Calculated properties

LAK on r2SCAN geometries gives an O atom (bonded to 4 Zn; 3.27 Å from the defect) at interstitial H (charge -1; as H on metal; nearest metals Zn at 1.6 Å, In at 2.1 Å, Zn at 2.6 Å, Zn at 3.2 Å and Zn at 3.2 Å) in indium zinc oxide (amorphous, 1 In per 5 Zn) (remark: such values missed their lab check; a learned potential made the glass; usually not the lowest form at this charge) a nuclear quadrupole coupling constant C_Q of ¹⁷O of -2.16 MHz.
HSE06 on r2SCAN geometries gives an O atom (bonded to 1 Ga and 3 Zn; 4.00 Å from the defect) at an O vacancy holding two H (charge 0; as two H on metals; the missing O was bonded to 2 In and 1 Zn; nearest metals In at 2.0 Å, Zn at 2.1 Å, In at 2.1 Å, Zn at 3.6 Å and Zn at 3.6 Å) in reduced-density amorphous InGaZnO4 (ρ = 5.53 g cm⁻³) (remark: such values missed their lab check; a learned potential made the glass) a nuclear quadrupole coupling constant C_Q of ¹⁷O of 2.93 MHz.